Simulation summary

We ran r2SCAN on Y on Ca's site next to interstitial F in CaF2 [Fm-3m] (charge 0) (remark: such values missed their lab check, which had only other elements) and found that its initial-state F 1s binding-energy shift from the perfect crystal (one atom 1.2 Å from the defect's centre) is -1.18 eV, its initial-state F 1s binding-energy shift from the perfect crystal (mean over 4 atoms 2.0 Å from the defect's centre) is 0.41 eV, its initial-state Ca 2p binding-energy shift from the perfect crystal (mean over 2 atoms 3.0 Å from the defect's centre) is 0.19 eV, its initial-state F 1s binding-energy shift from the perfect crystal (mean over 3 atoms 3.2 Å from the defect's centre) is 0.27 eV, its initial-state F 1s binding-energy shift from the perfect crystal (one atom 3.3 Å from the defect's centre) is 0.27 eV and its initial-state F 1s binding-energy shift from the perfect crystal (mean over 4 atoms 3.4 Å from the defect's centre) is -0.07 eV.